compound, functional, remark, work of separation [J/m^2]
(21-31) twin boundary of hexagonal close-packed Ti, r²SCAN, not checked against measurements; r2SCAN puts another bulk phase lower; may depend on the cell's size; the boundary is a wide layer, 3.49